At the r2SCAN level, a Zn atom (bonded to 4 O; 3.71 Å from the defect) at an O vacancy (charge 0; the missing O was bonded to 4 Zn; nearest metals Zn at 1.6 Å, Zn at 1.7 Å, Zn at 1.8 Å, Zn at 1.8 Å and Ga at 3.5 Å) in amorphous mixed oxide of indium, gallium and zinc in the atomic proportions 1:1:4 (remark: not checked against measurements; a learned potential made the glass; with the core hole its sign may differ) shows an initial-state Zn 1s core-level binding energy shift relative to the Zn average in the defect-free film of -0.26 eV and an initial-state zinc 1s core-electron binding energy minus that of the same atom without the defect of -0.01 eV.